DFT results

- LiAgAl2Se3Te (P1): r2SCAN+SOC (remark: doubtful: it includes the strain energy of another functional's geometry) ΔEf -0.90 eV/atom
- trigonal Be₂Cd₂SSe₃ (P3m1): HSE06 calculated energy gap 2.12 eV
- tetragonal Mo₂SrBaO₈ (I-4m2): PET-MAD-S 1.6 (machine-learned potential) Voigt–Reuss–Hill shear modulus 22.31 GPa, isotropic Young's modulus in the Voigt–Reuss–Hill (VRH) scheme 59.70 GPa, elastic stiffness c11 113.2 GPa, elastic stiffness c12 26.20 GPa, elastic stiffness c13 34.12 GPa, elastic stiffness c33 142.9 GPa
- rhombohedral ZnCd₂CaSe₄ (R3m), 4 GPa: MS2 calculated energy gap 1.23 eV
- cubic InZn₂Ca (Fm-3m): optB88-vdW calculated energy gap 0.00 eV
- monoclinic AlSc₂N₃ (C2/c): PET-OMat-S+D3(BJ) (machine-learned potential) mean atomic volume 10.3 A^3/atom
- full-Heusler InNi₂Zr: LDA lowest q = 0 optical phonon frequency ν_opt (minus sign if imaginary) 108.6 cm⁻¹
- orthorhombic AlCuMg (Imma): HISS electronic density of states near the Fermi level (within about 0.2 eV) 0.180 states/eV per atom
- orthorhombic Ca₃MgSr₂Ba₆ (Imm2), uniaxial [100] strain of +1.5%: r²SCAN longest Mg–neighbour distance in the first coordination sphere 4.061 Å, ⟨ε⊥⟩ -0.392 %
- triclinic PN₂F₅ (P1), 1.5 GPa: HSE06+D3(BJ) calculated energy gap 10.16 eV
- monoclinic SnMg₃BaN₄ (Cm): PBEsol ΔEf -0.65 eV/atom
- triclinic HfSnSiGeO₇ (P1): LDA (remark: doubtful: it includes the strain energy of another functional's geometry) ΔEf -2.64 eV/atom